First-principles data

We ran rev-vdW-DF2 on TaVPt2 (No. 123) (remark: doubtful: it includes the strain energy of another functional's geometry) and found that its formation energy from the elements is -0.6 eV/atom.
When K2VFCl4 (No. 123) is calculated with rSCAN, the formation energy from the elements is -2.2 eV/atom.